Task: estimate the PBEsol ΔSCF on r2SCAN+rVV10 geometries result for a C atom (in a molecule with no bond to the surface; bonded to H, 2 C and Hf; one of 5 alike) of intact adsorbed HfCp(NMe2)3 on non-crystalline SiO2 carrying 4.1 Si-CH3 terminations per nm² of surface (coverage 0.69 per nm²) (remark: not checked against measurements; one small patch, and a learned potential made the glass).
Answer: C 1s CLS (zero at C attached to H, 2 C and Hf in gas-phase Hf(C5H5)(NMe2)3) -0.81 eV